When wurtzite AlN with Gd on 8.33% of the cation sites ((0001) film at +2% biaxial strain, one quasi-random Al44Gd4N48 cell) is calculated with DFT-PBEsol (remark: the same calculation in r2SCAN+rVV10 missed its lab check), the ion-clamped dielectric constant perpendicular to c is 4.97 and the high-frequency dielectric constant parallel to the c axis is 5.15.
When wurtzite GaN co-doped with Zn (16.7% of cation sites) and Si (16.7% of cation sites) (film orientation (0001), +2% biaxial strain, Ga32Zn8Si8N48 simulation cell, one quasi-random structure) is calculated with r2SCAN+rVV10 (remark: this method missed its lab check), the ion-clamped dielectric constant perpendicular to c is 5.45 and the high-frequency dielectric constant parallel to the c axis is 5.49.
When wurtzite Al0.75Sc0.25N with Gd on 2.08% of the cation sites (stress-free, one quasi-random Al35Sc12GdN48 cell) is calculated with DFT (LDA) (remark: the same calculation in r2SCAN+rVV10 missed its lab check), the ion-clamped dielectric constant perpendicular to c is 5.25 and the high-frequency dielectric constant parallel to the c axis is 5.48.
When wurtzite AlN co-doped with Zn (16.7% of cation sites) and Ti (16.7% of cation sites) (film orientation (0001), -1% biaxial strain, Al32Zn8Ti8N48 simulation cell, one quasi-random structure) is calculated with DFT-r2SCAN (remark: the same calculation in r2SCAN+rVV10 missed its lab check), the ion-clamped dielectric constant perpendicular to c is 5.26 and the high-frequency dielectric constant parallel to the c axis is 5.55.
When wurtzite GaN with 50% Sc on the cation sublattice (film orientation (0001), -2% biaxial strain, Ga24Sc24N48 simulation cell, one quasi-random structure) is calculated with DFT (LDA) (remark: the same calculation in r2SCAN+rVV10 missed its lab check), the ion-clamped dielectric constant perpendicular to c is 6.29 and the high-frequency dielectric constant parallel to the c axis is 6.56.
When wurtzite GaN with Be on 12.5% of the cation sites and Ti on 12.5% of the cation sites (stress-free, one quasi-random Ga36Be6Ti6N48 cell) is calculated with DFT (LDA) (remark: the same calculation in r2SCAN+rVV10 missed its lab check), the ion-clamped dielectric constant perpendicular to c is 6.21 and the high-frequency dielectric constant parallel to the c axis is 6.54.
When Hf-substituted wurtzite Al0.75Sc0.25N (cation-site fraction 6.25%) with compensating cation vacancies (cation-site fraction 2.08%) (film orientation (0001), -2% biaxial strain, Al32Sc12Hf3N48 simulation cell, one quasi-random structure) is calculated with r2SCAN+rVV10 (remark: this method missed its lab check), the ion-clamped dielectric constant perpendicular to c is 4.97 and the high-frequency dielectric constant parallel to the c axis is 5.24.
When wurtzite GaN co-doped with Zn (25% of cation sites) and Nb (12.5% of cation sites) (zero stress, one Ga30Zn12Nb6N48 special quasirandom structure (SQS)) is calculated with DFT-PBEsol (remark: the same calculation in r2SCAN+rVV10 missed its lab check), the ion-clamped dielectric constant perpendicular to c is 6.95 and the high-frequency dielectric constant parallel to the c axis is 7.41.